Computed values

When Fe3Co2Pt (#123) is calculated with revTPSS, the calculated band-gap energy is 0.00 eV. When Pt3Co2Ni (Cmmm) is calculated with revPBE, the net magnetization is 0.93 Bohr magnetons per atom. We ran GGA-PBEsol on Ga2AlPAs2 (#156) and found that its average volume per atom is 21.9 Å³/atom. We ran PET-OMat-S (machine-learned potential) on Mn2SeTe (#156) (remark: not the ground state) and found that its average volume per atom is 29.0 Å³/atom.